ordered Mg₀.₂Zn₀.₈Zr(101) surface (P4/mmm), 13.0 Å thick film / r²SCAN / surface energy 1.78 J/m²
SrAu₂AgZn₂(10-10) surface (P-3m1), 11.6 Å thick film / HSE06 (remark: doubtful: it includes the strain energy of another functional's geometry) / surface energy 0.96 J/m²
PtTe₅(100) surface (Cmmm), 4.1 Å thick film / MS-B86bl (remark: doubtful: it includes the strain energy of another functional's geometry) / surface energy 0.31 J/m²
SrIrBN(100) surface (P4/nmm), 9.4 Å thick film / PBEsol / surface energy 1.68 J/m²